Computed values

Task: estimate the HSE06 ΔSCF on r2SCAN+rVV10 geometries result for a C atom (in C13H17HfO4; bonded to H, O and 2 C) of the adsorbed product of the step O-Hf(MeCp)2(OMe)* + O3 → O-Hf(MeCp)(OMe)(MeCpO3)* (earlier: Hf(MeCp)2Me(OMe) binds at O-H and loses Me as CH4) on α-cristobalite SiO2 (101) with silanol number α_OH = 4.9 nm⁻² (single silanols) (adsorption density 0.61 nm⁻²) (remark: not checked against measurements; the product may have lower forms).
Answer: core-level C 1s binding-energy shift (relative to C bonded to H, 2 C and Hf in gaseous Hf(MeCp)2Me(OMe), 1.42, 1.42 and 2.50 Å from its heavy neighbours) 2.09 eV